Simulation summary

HLE17 predicts that Au7Co (Fm-3m) (at the lattice parameters of Ir7Co) has a density of states N(E) averaged over approximately EF ± 0.2 eV of 0.947 states/eV per atom, a degree of spin polarisation around EF of -72.48 % and a largest single-site spin moment (m_max) of 1.595 Bohr magnetons.
DFT-r2SCAN predicts that Ti2TaAl3 (Cmmm) (under uniaxial strain of -3.6% in the [100] direction, other dimensions fixed) has a density of states N(E) averaged over approximately EF ± 0.2 eV of 0.599 states/eV per atom, a strain energy Es of 14.19 meV/atom and a uniaxial stress σ (positive in tension) of -7.407 GPa.
DFT-r2SCAN gives TaCu (P21/m) a density of states N(E) averaged over approximately EF ± 0.2 eV of 0.639 states/eV per atom, an average vF of 3.911 10⁵ m/s, a Voigt–Reuss–Hill shear modulus of 53.97 GPa, a Young's modulus (Voigt–Reuss–Hill average) of 147.7 GPa, a νH of 0.368 and a longitudinal sound velocity vl (polycrystalline) of 4.341 km s⁻¹.
DFT-PBEsol predicts that V5Al4 (I4/mmm) ((110)-plane biaxial strain: -1%) has a density of states N(E) averaged over approximately EF ± 0.2 eV of 0.585 states/eV per atom, a strain energy Es of 2.540 meV/atom and a half-trace of the in-plane stress tensor (compression negative) of -2.902 GPa.